Simulation summary

With HSE06 on r2SCAN geometries, we obtain for magnesium interstitial in amorphous Si3N4 (ε_F = E_g/2, referenced to the VBM) (remark: not checked against measurements; a learned potential made the glass; no lower charge was tried; the guest binds to a flaw of the glass in some cells) a preferred charge state of 0.00 e.
Calculations on interstitial potassium atom at the Frank partial dislocation bounding an extrinsic stacking fault in Si (elemental silicon) [#227] (Burgers vector 1/3⟨111⟩, line along ⟨110⟩, fault plane (111), core structure: 5/7 ring, with every atom fourfold, one defect per 15.4 Å of line) with HSE06 on r2SCAN geometries (remark: not checked against measurements) yield a ground-state charge of the core-segregated defect with E_F at the middle of the band gap of 0.00 e, a most stable charge state in the bulk with the Fermi level at mid-gap of 1 e, a +1/0 charge-state transition energy at the dislocation core, referenced to the bulk valence band edge of 0.42 eV and a +1/-1 charge-state transition energy in the bulk crystal, away from the dislocation, referenced to the bulk valence band edge of 0.87 eV.
Calculations on an extra Cd atom in amorphous Al2O3 (Fermi level at mid-gap) with PBEsol on r2SCAN geometries (remark: not checked against measurements; a learned potential made the glass) yield a preferred charge state of 2 e.
With DD-PBE0 on r2SCAN geometries, we obtain for an extra Sn atom in organosilicate glass (SiCOH) with two methyl groups to three Si (Fermi level at mid-gap) (remark: not checked against measurements; the glass is a bond-switching model; a higher charge may be more stable; no lower charge was tried) a preferred charge state of 1 e.
With HSE06 on r2SCAN geometries, we obtain for Sc_i in a-SiCN:H ([H] = 39 at.%) (ε_F = E_g/2, referenced to the VBM) (remark: not checked against measurements; the glass is a bond-switching model) a preferred charge state of 1 e.
Calculations on an interstitial Sb atom in organosilicate glass (SiCOH) with 25% CH2 bridges (ε_F = E_g/2, referenced to the VBM) with HSE06 on r2SCAN geometries (remark: not checked against measurements; the glass is a bond-switching model) yield a preferred charge state of 0.00 e.
Calculations on substitutional Ga on the Si site at the Si-core 90° Shockley partial in the basal plane of SiC (carborundum) [#186] (4H polytype, Burgers vector 1/3⟨1-100⟩, line along ⟨11-20⟩, glide plane (0001), core structure: glide set, with the double-period reconstruction, one defect per 12.3 Å of line) with HSE06 on r2SCAN geometries (remark: not checked against measurements) yield a ground-state charge of the core-segregated defect with E_F at the middle of the band gap of -1 e, a most stable charge state in the bulk with the Fermi level at mid-gap of -1 e, a +1/-1 charge-state transition energy at the dislocation core, referenced to the bulk valence band edge of 1.32 eV and a 0/-1 charge-state transition energy in the bulk crystal, away from the dislocation, referenced to the bulk valence band edge of 0.17 eV.
Calculations on an extra Zn atom in amorphous SiO2 (Fermi level at mid-gap) with HSE06 on r2SCAN geometries (remark: not checked against measurements; a learned potential made the glass; no lower charge was tried) yield a preferred charge state of 0.00 e.
Calculations on interstitial Al in a-Si:H with 10 at.% H (ε_F = E_g/2, referenced to the VBM) with r²SCAN (remark: not checked against measurements; a learned potential made the glass; the cell was lower at charge 0, which isn't counted) yield a preferred charge state of 1 e.
Calculations on an extra In atom in hydrogenated amorphous silicon nitride (SiN:H) with 20% H (Fermi level at mid-gap) with r²SCAN (remark: not checked against measurements; the glass is a bond-switching model; the guest binds to a flaw of the glass in some cells) yield a preferred charge state of 1 e.
With PBEsol on r2SCAN geometries, we obtain for an extra Rb atom in hydrogenated amorphous silicon nitride (SiN:H) with 20% H (Fermi level at mid-gap) (remark: not checked against measurements; the glass is a bond-switching model; the guest binds to a flaw of the glass in some cells) a preferred charge state of 1 e.
With r2SCAN+rVV10 on r2SCAN geometries, we obtain for magnesium interstitial in amorphous MgAl2O4 (ε_F = E_g/2, referenced to the VBM) (remark: not checked against measurements; a learned potential made the glass) a preferred charge state of 2 e.
With PBEsol on r2SCAN geometries, we obtain for lithium interstitial in amorphous Ga2O3 (ε_F = E_g/2, referenced to the VBM) (remark: not checked against measurements; a learned potential made the glass) a preferred charge state of 1 e.
With r2SCAN+rVV10 on r2SCAN geometries, we obtain for an interstitial Na in organosilicate glass (SiCOH), CH3/Si = 1/3 (ε_F = E_g/2, referenced to the VBM) (remark: not checked against measurements; the glass is a bond-switching model) a preferred charge state of 1 e.
Calculations on sodium interstitial in amorphous InGaZnO4 (ε_F = E_g/2, referenced to the VBM) with r2SCAN+rVV10 on r2SCAN geometries (remark: not checked against measurements; a learned potential made the glass) yield a preferred charge state of 1 e.
Calculations on densified glassy SiO2 with a single Cu interstitial (ε_F = E_g/2, referenced to the VBM) with HSE06 on r2SCAN geometries (remark: not checked against measurements; the glass is a bond-switching model) yield a preferred charge state of 1 e.